Computed values

We ran r2SCAN on monoclinic Hf4C3 in C2/m and found that its spin polarization of the current (negative for minority spin) is 0.00 %, its smallest principal plasma frequency is 2.97 eV, its ω_p (maximum over directions) is 4.12 eV, its ρλ product is 20.6 10⁻¹⁶ Ω m², its best-axis ρλ product is 15.4 10⁻¹⁶ Ω m² and its product of bulk resistivity and mean free path along the least favourable axis is 28.2 10⁻¹⁶ Ω m².

We ran r2SCAN+rVV10 on Zr4AsTe5 in C2/m and found that its spin polarization of the current (negative for minority spin) is 0.00 %, its rms Fermi velocity is 4.03 10⁵ m/s, its smallest principal plasma frequency is 1.21 eV, its ρλ product is 38.9 10⁻¹⁶ Ω m², its best-axis ρλ product is 20.9 10⁻¹⁶ Ω m² and its product of bulk resistivity and mean free path along the least favourable axis is 136.8 10⁻¹⁶ Ω m².

When D024 TiPd3 in P63/mmc is calculated with r2SCAN, the spin polarization of the current (negative for minority spin) is 0.00 %, the smallest principal plasma frequency is 2.27 eV, the ω_p (maximum over directions) is 2.60 eV, the ρλ product is 37.1 10⁻¹⁶ Ω m², the best-axis ρλ product is 27.3 10⁻¹⁶ Ω m² and the product of bulk resistivity and mean free path along the least favourable axis is 45.1 10⁻¹⁶ Ω m².

When orthorhombic ZrIr in Cmcm is calculated with r2SCAN, the spin polarization of the current (negative for minority spin) is 0.00 %, the smallest principal plasma frequency is 2.41 eV, the ω_p (maximum over directions) is 5.79 eV, the ρλ product is 17.4 10⁻¹⁶ Ω m², the best-axis ρλ product is 9.8 10⁻¹⁶ Ω m² and the product of bulk resistivity and mean free path along the least favourable axis is 47.0 10⁻¹⁶ Ω m².